{"compound": "NaBaTiSbO6", "space_group": "P4/nmm", "method": "r2SCAN meta-GGA", "formation energy per atom [eV/atom]": -2.56}
{"compound": "LiTa4N3", "space_group": "R-3m", "method": "r2SCAN meta-GGA", "formation energy per atom [eV/atom]": -1.00}
{"compound": "HgCdS2", "space_group": "I-42d", "method": "r²SCAN+rVV10", "formation energy per atom [eV/atom]": -0.49}
{"compound": "YHSe", "space_group": "P6_3/mmc", "method": "r2SCAN meta-GGA", "formation energy per atom [eV/atom]": -1.63}
{"compound": "ErReB4", "space_group": "Pbam", "method": "r2SCAN meta-GGA", "formation energy per atom [eV/atom]": -0.67}
{"compound": "CaCdHf2O6", "space_group": "P21/m", "method": "r2SCAN meta-GGA", "formation energy per atom [eV/atom]": -3.21}
{"compound": "Al26Ti6O43", "space_group": "R-3", "method": "r2SCAN meta-GGA", "formation energy per atom [eV/atom]": -3.13}
{"compound": "TaOs4Al3", "space_group": "Pmma", "method": "r2SCAN meta-GGA", "formation energy per atom [eV/atom]": -0.40}
{"compound": "V5B6", "space_group": "Cmmm", "method": "r2SCAN meta-GGA", "formation energy per atom [eV/atom]": -0.89}
{"compound": "Na3Mg2Zn2Al3S10", "space_group": "I-42d", "method": "r2SCAN meta-GGA", "formation energy per atom [eV/atom]": -1.34}
{"compound": "VWB3", "space_group": "Cmcm", "method": "r2SCAN meta-GGA", "formation energy per atom [eV/atom]": -0.60}
{"compound": "Pd5InTe2", "space_group": "I4/mmm", "method": "r2SCAN meta-GGA", "formation energy per atom [eV/atom]": -0.46}